Calculated properties

With harmonic transition-state theory on r²SCAN+rVV10//rev-vdW-DF2, we obtain for the reaction cyclo[CH2CHCHCHCHCH]* → C6H6* + H* on Ir(111) (remark: the same calculation in rev-vdW-DF2 missed its lab check on barriers) a log10 of the forward rate constant in s⁻¹ (200 °C) of 9.6, a log10 of the forward rate constant in s⁻¹ (300 °C) of 10.2, a log10 of the forward rate constant in s⁻¹ (400 °C) of 10.6 and a log10 of the backward rate constant in s⁻¹ (300 °C, per site at unit coverages) of 4.6.
With RPBE//rev-vdW-DF2, we obtain for cyclo[CH2CH2CH2CH2CH2] adsorbed on Ru(10-11) (remark: the same calculation in rev-vdW-DF2 missed its lab check) an adsorption energy (negative if bound) of 0.23 eV and a formation energy (against CH4(g) and H2(g)) of 4.34 eV.